Calculated properties

Within MS-PBEl, SrAs₂Se₂S₂ (space group P1) is found to have an electron effective mass of 0.40 m_e.
Within r2SCAN meta-GGA, AgAlSiS₄ (space group I4̄) is found to have an electron effective mass of 0.61 m_e.
MgMn₂O₈ (space group P3̄m1) was studied in mTASK, where its electron effective mass equals 3.40 m_e.
Na2YScTe4 (space group P2/m) was studied in TASK (remark: doubtful), where its electron effective mass equals 0.68 m_e.
Li₄Mg₂Cd₂BiSb₃ (space group Fmm2) was studied in GGA-PBEsol, where its electron effective mass equals 0.06 m_e.
Within HSE06 hybrid DFT, Pb₅ZnS₆ (space group P3̄m1) is found to have an electron effective mass of 0.27 m_e.
BeZnTeS (space group Cm) was studied in HLE17, where its electron effective mass equals 0.36 m_e.
Be₃ZnSe₃Te (space group Pm) was studied in HISS, where its electron effective mass equals 0.39 m_e.
Na₂InYIBr₅ (space group P1) was studied in GGA-PBEsol (remark: doubtful), where its electron effective mass equals 1.24 m_e.
Within GGA-PBEsol, Sn₂PbSiO₈ (space group Imm2) is found to have an electron effective mass of 0.17 m_e.
Within GGA-PBEsol, Rb2Na2SeTe (space group P4mm) is found to have an electron effective mass of 0.22 m_e.
Au₃NbS₃Te (space group R3m) was studied in WC, where its electron effective mass equals 0.25 m_e.